Simulation summary

[r²SCAN+rVV10 shifted to the HSE06 gap] C13H7F6N5 in C2/c: refractive index at long wavelengths = 1.74, electronic permittivity = 3.03, refractive index at 589 nm = 1.79, birefringence at long wavelengths = 0.450, birefringence at 589 nm = 0.519, Abbe number = 18
[r²SCAN+U shifted to the HSE06 gap] CaMn2P4O14 in P1: refractive index at 589 nm (perpendicular to the ab plane) = 1.65, refractive index at 589 nm (at 25° from b) = 1.84, refractive index at 589 nm (at 18° from a) = 1.88